Calculated properties

Crystal  Symmetry  Theory  Remark  Calculated band gap Eg [eV]
FeRh2Pt9  P4/mmm  HSE06  -  0.00
Pb2AsI  R-3m  HSE06  -  0.00
Zn(H2PO2)2·H2O  P21/c  HSE06  -  6.75
PmPuBr5  P21/m  HSE06  4f levels left out  0.58
KCaAsO4·8H2O  Amm2  HSE06  -  6.38
BaPt2P3  P21/c  GW (G₀W₀@HSE06)  -  0.53
ZnGaAsS  R3m  GW (G₀W₀@r2SCAN)  -  2.15
RuOF  P41212  HSE06  -  0.00
SrAm3V4O16  P-4m2  HSE06  -  0.00
Na2BiGaBr6  R3  HSE06  -  2.76
Mn3Zr3S8  R-3m  r2SCAN  -  0.00
Mn3Al4Cr2O12  C2/m  HSE06  -  4.45